r2SCAN+U predicts that CsFe$_2$P$_6$O$_{18}$ (C2/m, No. 12) has a shortest P–O bond length of 1.49 Å, a shortest Fe–O bond length of 2.02 Å and a shortest Cs–O bond length of 3.29 Å. DFT-r2SCAN predicts that Y5Ge2B8 (P4/mbm) has a shortest B–B bond length of 1.76 Å, a shortest Ge–Ge bond length of 2.45 Å and a shortest Y–B bond length of 2.64 Å.